First-principles data

- NbTaC2 (space group R-3m), in the ZrTaC2 lattice: LDA density of states within about 0.2 eV of the Fermi energy 0.361 states/eV per atom, Fermi-surface average of vF 7.068 10⁵ m/s
- Mo2GeSi (space group Fm-3m), in the Ru2GeSi lattice: PBE density of states within about 0.2 eV of the Fermi energy 1.025 states/eV per atom, Fermi-surface average of vF 4.783 10⁵ m/s, maximum local spin moment 0.000 μB